Mg2C (Fm-3m), Cl substituting for C, 1 in 16
functional: AM05
remark: doubtful: it includes the strain energy of another functional's geometry
substitution energy: 0.85 eV

FeCo6Al5 (C2/m), Ga substitutional on Al (site 3 of 3), sublattice concentration 1/15
functional: DFT-PBEsol
substitution energy: 0.54 eV

V2GaC MAX phase, Bi substitutional on Ga, sublattice concentration 1/8
functional: r²SCAN+SOC
substitution energy: 2.23 eV

2H-WS2, C substitutional on S, sublattice concentration 1/16
functional: OFR2
remark: doubtful: it includes the strain energy of another functional's geometry
substitution energy: 3.59 eV